Simulation summary

compound  space group  system  functional  remark  result  observed
MnVO4  Pmn21  (100) surface, 4.3 Å film  PBE  -  IP 6.06 eV  -
Ga₃N₂P  P6₃mc  -  LDA  -  density of states within about 0.4 eV of the Fermi energy 0.064 states/eV per atom  -
ordered In₁.₅Ga₀.₅O₃  R3  neutral Va_In (site 1 of 3), 40-atom cell, from the pure elements  PET-OMat-S (machine-learned potential)  -  formation energy E_f 8.14 eV  -
ε-FeSi  P2₁3  As_Si, 1 in 16  PET-OMat-S (machine-learned potential)  -  energy of substitution 1.15 eV  -
iridarsenite (IrAs₂)  -  (010) face, 12.2 Å film  PBE  doubtful: it includes the strain energy of another functional's geometry  surface energy γ 1.42 J m-2  -
geikielite (MgTiO₃)  -  -  PBE  -  calculated band-gap energy 3.62 eV  band gap = 3.7 eV (298 K)
B1 ZnO  -  -  PBE  -  frequency of the highest optical mode at Γ in the computed cell 431.3 cm^-1  -
InGaAsSb  P3m1  -  PET-OMat-S (machine-learned potential)  -  average volume per atom 30.2 Å^3/atom  -
PtPdSi2  Pmc21  under +2.4% of biaxial strain in the (010) plane (on the ordered crystal's own axes)  PBE  -  density of states within about 0.4 eV of the Fermi energy 0.254 states/eV per atom  -
RuCuAl₄  R3̄m  neutral Va_Ru, 24-atom cell  rev-vdW-DF2  -  density of states within about 0.4 eV of the Fermi energy 0.391 states/eV per atom  -
FeCoSi₂  P2₁  -  PET-OMat-S (machine-learned potential)  -  average volume per atom 10.9 Å^3/atom  -
ordered Sc₀.₅In₀.₅N  P2/m  C_N (site 3 of 4), 1 in 12  r²SCAN  -  energy of substitution 3.54 eV  -